First-principles data

## c-BN, In substitutional on B, neutral defects, 1 × 10²⁰ cm⁻³, 300 K, RTA
r2SCAN + T-matrix and Boltzmann transport results
remark: this method missed its lab check
phonon frequency f_50 at 50% of the accumulated κph: 12 THz
Λph at 50% cumulative κph: 84 nm

## cubic In₂O₃, Er substitutional on In, In site with C2 symmetry, neutral charge state, defect concentration 1×10²⁰ cm⁻³, T = 300 K, RTA
PBEsol (partly with r2SCAN force constants) + T-matrix and Boltzmann transport results
remark: the same calculation in r2SCAN missed its lab check
phonon frequency f_50 at 50% of the accumulated κph: 1.5 THz
Λph at 50% cumulative κph: 120 nm

## diamond (C), interstitial Na, defect charge +1, conc. 1E20 cm-3, temp. 300 K, relaxation-time approx., w/o free-carrier scattering
HSE06 (partly with r2SCAN force constants) + T-matrix and Boltzmann transport results
remark: the same calculation in r2SCAN missed its lab check on dopants that give free carriers; from a small supercell, whose images affect the defect strongly
phonon frequency f_50 at 50% of the accumulated κph: 4.5 THz
Λph at 50% cumulative κph: 3100 nm

## alpha-Al₂O₃, interstitial Zn, defect charge +2, conc. 1E20 cm-3, temp. 300 K, relaxation-time approx., w/o free-carrier scattering
HSE06 (partly with r2SCAN force constants) + T-matrix and Boltzmann transport results
remark: the same calculation in r2SCAN missed its lab check on dopants that give free carriers; the defect's scattering is probably a little low
phonon frequency f_50 at 50% of the accumulated κph: 3.9 THz
Λph at 50% cumulative κph: 54 nm

## 4H-SiC, O substitutional on C, 4H polytype, hexagonal (h) C site, neutral, O relaxed off the site, 1e20 defects/cm³, 300 K, relaxation-time approximation
PBEsol (partly with r2SCAN force constants) + T-matrix and Boltzmann transport results
remark: the same calculation in r2SCAN missed its lab check; from a small supercell, whose images affect the defect strongly
phonon frequency f_50 at 50% of the accumulated κph: 2.6 THz
Λph at 50% cumulative κph: 1300 nm

## zinc oxide (ZnO), Na substitutional on Zn, defect charge -1, conc. 1E20 cm-3, temp. 300 K, relaxation-time approx., w/o free-carrier scattering
r2SCAN + T-matrix and Boltzmann transport results
remark: this method missed its lab check on dopants that give free carriers; the defect's scattering is probably a little low
phonon frequency f_50 at 50% of the accumulated κph: 2.1 THz
Λph at 50% cumulative κph: 110 nm

## aluminum arsenide (AlAs), O substitutional on As, 1E20 defects/cm3 of charge +1, O relaxes away from the ideal site, no phonon scattering by carriers, single-mode RTA, 300 K
PBEsol (partly with r2SCAN force constants) + T-matrix and Boltzmann transport results
remark: the same calculation in r2SCAN missed its lab check on dopants that give free carriers; the defect's scattering is probably a little low
phonon frequency f_50 at 50% of the accumulated κph: 1.4 THz
Λph at 50% cumulative κph: 340 nm

## zinc-blende GaP (space group F-43m), Sn on Ga's site, charge +1, no free-carrier scattering, 1e20 defects/cm³, 300 K, relaxation-time approximation
PBEsol (partly with r2SCAN force constants) + T-matrix and Boltzmann transport results
remark: the same calculation in r2SCAN missed its lab check on dopants that give free carriers; the defect's scattering is probably a little low
phonon frequency f_50 at 50% of the accumulated κph: 1.6 THz
Λph at 50% cumulative κph: 540 nm

## aluminum nitride (AlN), Fe substitutional on Al, neutral defect with 5 unpaired electrons, concentration 1 × 10²⁰ cm⁻³, T = 300 K, RTA
HSE06 (partly with r2SCAN force constants) + T-matrix and Boltzmann transport results
remark: the same calculation in r2SCAN missed its lab check; leaves out scattering by the defect's spin or reorientation
phonon frequency f_50 at 50% of the accumulated κph: 3.6 THz
Λph at 50% cumulative κph: 490 nm

## MgO (space group Fm-3m), Fe on Mg's site, charge +1, 5 unpaired electrons, no free-carrier scattering, 1e20 defects/cm³, 300 K, relaxation-time approximation
PBEsol (partly with r2SCAN force constants) + T-matrix and Boltzmann transport results
remark: the same calculation in r2SCAN missed its lab check on dopants that give free carriers; the defect's scattering is probably a little low; leaves out scattering by the defect's spin or reorientation
phonon frequency f_50 at 50% of the accumulated κph: 6.3 THz
Λph at 50% cumulative κph: 29 nm

## cassiterite (SnO₂), Mo substitutional on Sn, defect charge +2, conc. 1E20 cm-3, temp. 300 K, relaxation-time approx., w/o free-carrier scattering
HSE06 (partly with r2SCAN force constants) + T-matrix and Boltzmann transport results
remark: the same calculation in r2SCAN missed its lab check on dopants that give free carriers; the defect's scattering is probably a little low; the change in the bonds probably reaches beyond the atoms calculated
phonon frequency f_50 at 50% of the accumulated κph: 2.7 THz
Λph at 50% cumulative κph: 66 nm

## zinc indium gallium oxide (ZnInGaO₄) (space group R3m), Al substitutional on Zn, ordered model, q = +1, n_def = 1×10²⁰ cm⁻³, T = 300 K, BTE-RTA without phonon-carrier scattering
HSE06 (partly with r2SCAN force constants) + T-matrix and Boltzmann transport results
remark: the same calculation in r2SCAN missed its lab check on dopants that give free carriers; the defect's scattering is probably a little low; the real, disordered material conducts heat much less well
phonon frequency f_50 at 50% of the accumulated κph: 1.7 THz
Λph at 50% cumulative κph: 200 nm

## Si, interstitial Mo, neutral defects, 1 × 10²⁰ cm⁻³, 300 K, RTA
r2SCAN + T-matrix and Boltzmann transport results
remark: this method missed its lab check
phonon frequency f_50 at 50% of the accumulated κph: 1.5 THz
Λph at 50% cumulative κph: 1300 nm

## gallium arsenide (GaAs), Pb substitutional on Ga, defect charge +1, conc. 1E20 cm-3, temp. 300 K, relaxation-time approx., w/o free-carrier scattering
HSE06 (partly with r2SCAN force constants) + T-matrix and Boltzmann transport results
remark: the same calculation in r2SCAN missed its lab check on dopants that give free carriers; the defect's scattering is probably a little low; from a small supercell, whose images affect the defect strongly
phonon frequency f_50 at 50% of the accumulated κph: 2.0 THz
Λph at 50% cumulative κph: 100 nm

## Ge, Hf on a lattice site, uncharged, Hf shifted off its lattice site, akin to an interstitial next to a vacancy, 1E20 defects per cm³, temperature 300 K, relaxation-time approx.
PBEsol (partly with r2SCAN force constants) + T-matrix and Boltzmann transport results
remark: the same calculation in r2SCAN missed its lab check; rough, as its electronic state depends on the k-points; the host's gap nearly or wholly closes in this functional; rough, as an atom is too loosely held to be harmonic; sensitive to a small gap between the defect's levels
phonon frequency f_50 at 50% of the accumulated κph: 2.0 THz
Λph at 50% cumulative κph: 22 nm

## zinc-blende AlP (space group F4̄3m), Cu substitutional on Al, defect charge -2, conc. 1E20 cm-3, temp. 300 K, relaxation-time approx., w/o free-carrier scattering
PBEsol (partly with r2SCAN force constants) + T-matrix and Boltzmann transport results
remark: the same calculation in r2SCAN missed its lab check on dopants that give free carriers; the defect's scattering is probably a little low
phonon frequency f_50 at 50% of the accumulated κph: 2.0 THz
Λph at 50% cumulative κph: 290 nm